First-principles data

rhombohedral C3 Nb3 W1 [No. 160]; optB86b-vdW; volume: 12 Å3/atom
trigonal La1 Pd2 Sb2 Sr1 [No. 164]; DFT (PBEsol); volume: 26 Å3/atom
tetragonal Cd1 In2 La1 Zn1 [No. 107]; WC; volume: 24 Å3/atom
tetragonal Bi1 O1 S2 Sb1 [No. 129], -1.5% isotropic strain within the (001) plane; r²SCAN+D3(BJ); volume: 20 Å3/atom